First-principles data

Calculations on Cl migration by the interstitial mechanism in Cu (Fm-3m) (under 1 bar each of HCl and H2, as if the solution stayed dilute and no compound formed) with r2SCAN + harmonic transition-state theory (remark: not checked against measurements; the small cell strains the interstitial, raising its energy; the small cell strains the saddle, raising its energy) yield a log10 permeability in atoms/(m·s) at 100 °C of -55.1, a log10 permeability in atoms/(m·s) at 400 °C of -22.8 and a log10 permeability in atoms/(m·s) at 800 °C of -7.8.
Calculations on the product complex of the vapor-phase ligand redistribution NbCl5 + Al(C2H5)3 → Nb(C2H5)Cl4 + Al(C2H5)2Cl (S = 0) with r2SCAN-D4//ωB97X-D3(BJ) (remark: not checked against measurements) yield a H_rel (298 K, separated reactants as zero) of -127.5 kJ/mol.
With HSE, we obtain for a Si atom (bonded to 1 O at 1.64 Å, 2 N at 1.77 to 1.79 Å and 1 Si at 2.56 Å; 1.4 Å from the defect's centre; 2.0 Å into the amorphous Si4O5N2 from the interface) at an O vacancy (charge 0; 2.7 Å into the amorphous Si4O5N2 from the interface) in a stack of Si4O5N2 on Si(001) (remark: one small model of the interface) a ground-state IAO charge of Si of 1.22 e.
With r²SCAN, we obtain for an interstitial nitrogen atom (N_{i}) in monoclinic Ga2O3 (charge -1, on the O site with 3 Ga at 1.84 to 1.94 Å, atom: Ga with 5 O at 1.95 to 2.10 Å and 1 N at 1.99 Å, 2.0 Å from the defect) a ground-state q_Bader(Ga) of 1.93 e and a change in Ga Bader charge relative to the perfect crystal of -0.07 e.
Calculations on Ti2SnC MAX phase with PBEsol + Boltzmann transport (remark: the same calculation in r2SCAN missed its lab check) yield an electrical resistivity due to phonon scattering at 295 K, current along a of 10.6 μΩ·cm, a ρc(295 K), phonon-limited of 24.1 μΩ·cm and a direction-averaged phonon-limited resistivity at 295 K of 13.0 μΩ·cm.
Calculations on the gas-phase reaction ZnH(NiPr2) → ZnH2 + iPrN=CMe2 with CCSD(T)//PBE0-D3(BJ) (remark: not checked against measurements) yield a ΔrH(298 K) of 113.6 kJ/mol.
With r²SCAN, we obtain for Si:Hf0.5Zr0.5O2 in the non-polar Pbcn phase, 18.8% Si on cation sites (fully relaxed Hf13Zr13Si6O64 supercell, one special quasi-random structure) (remark: not checked against measurements) a min(apc, bpc, cpc) of 4.864 angstrom, an intermediate pseudocubic lattice parameter of 5.080 angstrom and a long-axis lattice parameter of the pseudocubic cell of 5.436 angstrom.
With r2SCAN-D4//ωB97X-D3(BJ), we obtain for the reaction VO(OH)2(g) + e⁻ → V(OH)2⁺(g) + O⁻(g) + e⁻ (remark: not checked against measurements) a thermodynamic threshold energy at 0 K of 12.67 eV.
Calculations on gaseous Ti(SMe)4⁺ (doublet, rearranged, cation of: tetrakis(methanethiolato)titanium) with ωB97X-D3(BJ) yield a zero point energy (ZPE) of 4.288 eV.
Calculations on the reaction Al(C2H5)2Br* → Al(C2H5)2* + Br* on Al-terminated γ-TiAl(110) with r2SCAN+rVV10//rev-vdW-DF2 (remark: the same calculation in rev-vdW-DF2 missed its lab check; the slab's lower magnetic state isn't used; a reactant or product has no intact minimum; further bonds break past the saddle) yield an Ea from the adsorbed reactant of 0.16 eV and a transition-state energy relative to the gas-phase reactant of -1.52 eV.
With HSE06-D3(BJ)//r2SCAN+rVV10, we obtain for the reaction H* + H* → H2(g) (recombinative desorption) at neighbouring atoms of two dimers in one row (Si-H and Si-H) on otherwise clean Si(001)-(2×1) with one subsurface Ga atom directly below the reaction site (surface supercell of 2.36 nm²) (remark: not checked against measurements; a bare dimer is flat rather than buckled in some state; other bonds change too) an overall reaction energy, products separated of 1.86 eV.
With BEEF-vdW on rescaled rev-vdW-DF2 geometries, we obtain for Ni_Ti in Al3Ti(110) (Al-terminated, site depth 1.3 Å) (remark: the same calculation in rev-vdW-DF2 missed its lab check on pure metals) an energy of substituting an atom from ferromagnetic solid nickel for titanium, with the removed atom going to solid titanium of 1.02 eV and a segregation energy ΔE_seg referenced to a like site 4.0 Å beneath the surface (negative values favour this site) of 0.24 eV.